GaMnS₅Sr₂ [P1, #1] was studied in DFT-r2SCAN, where its computed bandgap energy equals 0.68 eV.

NbO₈P₂Sn [C2/m, #12] was studied in DFT-r2SCAN, where its computed bandgap energy equals 0.88 eV.

C₇H₅ClN₄O [P2₁/c, #14] was studied in r2SCAN+rVV10, where its computed bandgap energy equals 3.71 eV.

Within DFT-HSE06, Cs2NaGdP2 [Ibam] is found to have a computed bandgap energy of 1.79 eV.